Computed values

| Crystal | Symmetry | Method | Remark | Energy of mixing ΔE_mix (reference states: CsO and RbO, both in space group Cmce) [meV per atom] |
|---|---|---|---|---|
| CsRb3O4 | C2 | HSE06 | doubtful: it includes the strain energy of another functional's geometry | 4.273 |